Simulation summary

HfCl2Br2 in P2/c, No. 13, substitutional Te on the Br site (Te_{Br}), 1 in every 12 substituted / PBE0 / calculated E_LUMO − E_HOMO 2.093 eV / total spin magnetic moment of the cell 1 Bohr magnetons / highest spin moment of any atom 0.517 Bohr magnetons